First-principles data

r2SCAN gives CdBeSi2N4 [I-4] a net moment of 0.00 μB per atom.
G0W0 with spin-orbit coupling predicts that RuAsP [P2/m] has a calculated band gap of 0.67 eV. Measurements on RuAsP (phase not stated) find an optical gap of 0.8 eV (298 K, approximate, sintered powder, diffuse reflectance).
r2SCAN predicts that LiAlSi2O6 [C2/c] has a lattice thermal conductivity along a at 300 K by the Boltzmann equation in r2SCAN of 3.69 W/(m K), a lattice thermal conductivity along b at 300 K by the Boltzmann equation in r2SCAN of 3.89 W/(m K), a lattice thermal conductivity along c at 300 K by the Boltzmann equation in r2SCAN of 6.38 W/(m K), a free path beyond which half of the heat is carried at 300 K by the Boltzmann equation in r2SCAN of 12.9 nm, a mean lattice thermal conductivity with one isotope of each element at 300 K by the Boltzmann equation in r2SCAN of 4.68 W/(m K) and a share of the heat-carrying phonons' scattering that is by four-phonon collisions at 300 K by the Boltzmann equation in r2SCAN of 21.0 %. As measured, it has a thermal conductivity of 5.65 W/(m K) (spodumene, 298 K, natural).
r2SCAN+rVV10 predicts that Ca3Se2S [Cc] has a volume of 33.4 Å³ per atom.
r2SCAN+U predicts that Y3VO6 [R-3] has a free path beyond which half of the heat is carried at 300 K by the Boltzmann equation in r2SCAN+U of 24.3 nm and a share of the heat-carrying phonons' scattering that is by four-phonon collisions at 300 K by the Boltzmann equation in r2SCAN+U of 2.6 %.
HSE06, with r2SCAN's spin-orbit correction gives Rb3BiO4 [R3c] (wavelength: 295, thickness: 2000, diameter: 50, bias: 3, gap: HSE06, bands: semilocal) a calculated band gap in the photodiode of 3.30 eV.
r2SCANh predicts that gahnite (ZnAl2O4) has an electronic permittivity of 3.13, a lowest optical vibration at Γ of 197 cm⁻¹ and a highest vibration at Γ, with the longitudinal shift of 844 cm⁻¹.
r2SCAN+rVV10 gives the (102) surface of chalcopyrite MgSiAs2 [I-42d] a surface energy of 0.87 J/m².
G₀W₀@r2SCAN predicts that ordered In0.25Al0.75N [Cm] (start: r²SCAN, carriers: holes) has a hole mass by G0W0, in the lightest direction of 0.55 mₑ, a hole mass by G0W0, in the heaviest direction of 15.88 mₑ, an assured density-of-states mass of the holes by G0W0 of 1.80 mₑ, a complexity factor of the holes by G0W0 of 2.4 and an assured complexity factor of the holes by G0W0 of 1.8.
r2SCAN predicts that Al2WO6 [P-31m] has a lattice thermal conductivity in r2SCAN at 300 K in the best direction of 25.78 W/(m K).
BSE on r2SCAN predicts that ZnBe2S3 [Fdd2] has a linear dichroism of the Be K edge of 5.25 Mb and a depth of the Be K edge's first peak under the conduction band by the Bethe-Salpeter equation of 0.5 eV.
Boltzmann equation in the hybrid HSE06 predicts that Mg2NCl [R-3m] has a share of the lattice thermal conductivity that is tunnelling between modes at 300 K by the Boltzmann equation in HSE06 of 2.50 %, a ratio of the best direction's lattice thermal conductivity to the worst's at 300 K by the Boltzmann equation in HSE06 of 2.54, a lattice thermal conductivity in its worst direction at 300 K by the Boltzmann equation in HSE06 of 4.42 W/(m K), a mean width of the phonons, as a share of their frequency, in HSE06 at 300 K of 2.3 % and a mean lattice thermal conductivity in HSE06 at 300 K of 8.94 W/(m K).
r2SCAN gives LaTaN3 [P21/c] a lattice thermal conductivity in its best direction at 300 K by the Boltzmann equation in r2SCAN of 6.78 W/(m K).
Meep, on r2SCAN with the gap of HSE06 predicts that double perovskite La2ZnIrO6 has a contrast of the mask's dense lines of 99.7 % and a mask's difference in best focus between two pitches of 15.2 nm.
r2SCAN+rVV10 gives CeTe2I2 [C2/m] a density of 5.36 g/cm³, an energy above competing phases of 101 meV/atom and a cohesive energy of 3.55 eV/atom.
Boltzmann equation in r2SCAN predicts that Cu2GaS3 [Cc] has a mean width of the phonons, as a share of their frequency, in r2SCAN at 300 K of 2.1 %.
r2SCAN gives ScNbNi2Pb2 [R3m] a volume of 19.1 Å³ per atom.
r2SCAN0 gives Ba3Y2O6 [I4/mmm] a static permittivity of 45.2.
r2SCAN gives MnPt2Se6 [P-31m] a gain of a spin spiral over the lowest collinear order of 1.2 meV per magnetic atom, a twist of the spin spiral of 387 ° per nm, a period of the spin spiral of 9 Å and an angle from collinear of the spiral's nearest spins that turn of 48 °.
r2SCAN predicts that NdTiGe [P4/nmm] has a shear modulus of 49 GPa and a Young's modulus of 122 GPa.
HSE06 gives KDyCdTe3 [Cmcm] (remark: 4f levels left out) a calculated band gap of 2.13 eV.
r2SCAN gives Au6Cd8Al (2-1-13) [R-3] a work function of 4.16 eV.
r2SCAN0 gives beta-HfB2O5 a volume of 8.4 Å³ per atom.
r2SCAN gives MgAg3Al [P21/c] an energy of formation of -0.11 eV per atom.